DFT results

(010)-oriented NiSn<sub>2</sub> surface in Pnma, d<sub>slab</sub> = 4.0 Å
functional: hybrid DFT (HSE06)
calculated energy gap: 0.00 eV

BaRuZnP in P4/nmm, (100) surface, 7.9 Å film
functional: BEEF-vdW
work function Φ: 3.09 eV

SrCu in R-3m
functional: optB88-vdW
mean density of states in a window of roughly ±0.2 eV centred on E<sub>F</sub>: 0.558 states/eV per atom

Sc<sub>7</sub>P<sub>3</sub> in P6<sub>3</sub>mc
functional: hybrid DFT (HSE06)
mean density of states in a window of roughly ±0.4 eV centred on E<sub>F</sub>: 0.598 states/eV per atom